r2SCAN gives Y6ScPd3 [Cmc21] a site-projected magnetic moment of Sc of -0.03 Bohr magnetons.
r2SCAN predicts that ErCo5P3 [Pnma] has a NN Co–P separation of 2.14 Å and a NN Er–P separation of 2.76 Å.
r2SCAN gives HfZr5In6 [Immm] a 400–700 nm absorption cross section per volume of a sphere in water in the small-particle limit of 14 μm²/μm³ and a 700–1350 nm absorption cross section per volume of a sphere in water in the small-particle limit of 6.8 μm²/μm³.
r2SCAN + SOC gives Rb2MgGeTe4 [I-42m] a magnitude of the valence-band spin splitting of 0.00 meV, a spin splitting of the conduction band of 0.00 meV and a linear spin-splitting coefficient of the conduction band of 0.07 eV Å.